crystal & method & result \\
\hline
Pt(100)/B4C(010) & r2SCAN+rVV10 & shortest interatomic distance across the interface 1.99 Å \\
Al(111)/CdF2(111) & r2SCAN+rVV10 & shortest interatomic distance across the interface 1.75 Å; interface dipole Δ -0.277 eV \\